Calculated properties

With r2SCAN+U, we obtain for Co$_{7}$Cs$_{7}$O$_{16}$ (P-4) a calculated smallest direct gap of 1.67 eV.
Calculations on CrO$_{3}$ (Ama2) (non-spin-polarized) with r2SCAN+U yield a calculated smallest direct gap of 2.46 eV. Experiment gives CrO3 (Ama2) an optical gap of 2.0 eV (crystalline).
With HSE06, we obtain for Dy$_{2}$O$_{2}$S (P-3m1) (remark: 4f levels left out) a calculated smallest direct gap of 4.37 eV.
Calculations on Co3MnO4 (Pmn21) with r2SCAN+U yield a calculated smallest direct gap of 1.21 eV.
With HSE06, we obtain for CoCuRb$_{2}$Cl$_{6}$ (I4/mmm) a calculated smallest direct gap of 2.32 eV.
Calculations on YAuO2(SeO4) (P-1) with HSE06 yield a calculated smallest direct gap of 3.44 eV.
With HSE06, we obtain for HgPo (P3$_{1}$21) a calculated smallest direct gap of 0.63 eV.
Calculations on BOI (Pmn2$_{1}$) with PBE yield a calculated smallest direct gap of 4.15 eV.